First-principles data

r2SCAN meta-GGA run on a-In–Ga–Zn–O with cation ratio In:Ga:Zn = 2:1:1, O atom (bonded to 2 In, 1 Ga and 1 Zn at 1.94 to 2.23 Å), pristine structure from quench run 4 (remark: such values missed their lab check; a learned potential made the glass) finished: ¹⁷O C_Q = 1.96 MHz, asymmetry parameter η of the electric field gradient tensor = 0.50
RPBE-D3//r²SCAN+rVV10 run on adsorption of NH₂ on fluorinated anatase TiO₂(101) bearing 5.2 terminal and 5.2 bridging F per nm², molecular adsorption, coverage 0.86 nm⁻² (remark: not checked against measurements) finished: adsorption energy, negative when adsorption is favourable = -0.38 eV
r²SCAN-D4//ωB97X-D3(BJ) run on dissociative electron attachment to gas-phase SiBrI₂ yielding SiBrI⁻ + I (remark: not checked against measurements) finished: thermodynamic threshold (T = 0 K) = 0.01 eV
r²SCAN+rVV10 run on bare Al(111), Cl atom (bonded to Al of the surface) of reacted HCl (split into Cl (on Al) and H (on Al)), coverage 0.91 per nm² (remark: other products may be lower) finished: r(Cl_ads–Al_surf) = 2.18 angstrom, height along the surface normal, measured from the adsorbate-free slab's topmost heavy atom = 2.6 angstrom